{"compound": "the aqueous cleavage of the Si-N bond of Si(NH2)2-NH in the ring Si(NH2)2NH(SiH2NH) (a cluster model of silicon nitride) by acid hydrolysis with H3O⁺", "system": "3 further explicit waters, etchant at 1 mol/L, a second alternative to the lowest path found, associative path", "method": "LC-ωPBE-D3(BJ)/SMD//B3LYP-D4", "remark": "this method missed its lab check; a structure keeps a stray imaginary mode; ωB97M-V's Si-N barriers are far below those from measured etch rates", "activation free energy at 25 °C (largest rise from the reactants or any earlier minimum) [kJ mol⁻¹]": 17.7}
{"compound": "OH adsorbed on bare GaN(10-10)", "system": "coverage 1.01 per nm², intact", "method": "HSE06-D3//r2SCAN+rVV10", "remark": "not checked against measurements", "adsorption energy, negative when adsorption is favourable [eV]": -2.77}
{"compound": "non-polar orthorhombic (Pbcn) HfO2 with Al on 12.5% of the cation sites and compensating vacancies on 3.12% of the O sites, with the dopants filling adjacent cation planes in turn, normal to the polar phase's b axis", "system": "no external stress, supercell composition Hf28Al4O62", "method": "r2SCAN+rVV10", "remark": "not checked against measurements", "ΔE relative to the polar Pca2_1 phase [meV per formula unit]": 62.2}
{"compound": "tetragonal CuAl2", "space_group": "I4/mcm", "system": "vacancy-mediated migration of W, substituting for Al, as a complex with a vacant Al site", "method": "PBEsol on r2SCAN geometries", "remark": "the same calculation in r2SCAN missed its lab check", "extrinsic diffusion activation energy (fixed vacancy concentration) [eV]": 0.94}
{"compound": "surface decomposition of Si3H8* to SiH3SiHSiH3* + H* on the Si termination of TaSi2(10-12)", "method": "rev-vdW-DF2", "remark": "the barrier may be too low, as DFT didn't follow the whole path; it probably has a faster way to split", "transition-state Si–H bond length for the bond being broken [angstrom]": 1.91, "ν‡ (magnitude of the imaginary frequency, fixed slab) [1/cm]": 572, "net Bader charge on the adsorbate in the activated complex [e]": -0.53, "ZPE difference between transition state and initial state [eV]": -0.08}
{"compound": "amorphous TiO2", "system": "one Ar atom, at one cell's bottleneck, in a ring of 5 Ti and 5 O atoms, centred 1.46 Å from the nearest atom of the undisturbed glass, closest contact Ar to O 2.40 Å", "method": "r2SCAN on r2SCAN+rVV10 geometries", "remark": "not checked against measurements; a learned potential made the glass; bonds of the glass change; a lower path may be missing", "overall permeation barrier along the optimal minimum-energy path (MEP) through the glass, referenced to the isolated gas species [eV]": 4.65, "diffusion activation energy E_D (maximum along the most favourable pathway through the glass, measured from the most stable site) [eV]": 3.30}
{"compound": "low quartz (SiO2)", "system": "Nb substitutional on Si (Nb(Si)), charge -1, spin 1, about C2 symmetry, nucleus: Nb with 4 O at 1.97 to 2.02 Å, part of the defect and with the most spin", "method": "DD-PBE0 on HSE06 geometries", "remark": "transition-metal guests' couplings missed their lab check; the orbital term is left out, and may be large", "anisotropic hyperfine constant b of ⁹³Nb (A∥ = a + 2b) [MHz]": 24.5}
{"compound": "gaseous HfF2(NH2)", "system": "name: amidodifluorohafnium", "method": "ωB97M-V without VV10//ωB97X-D3(BJ)", "dipole moment μ [D]": 2.32}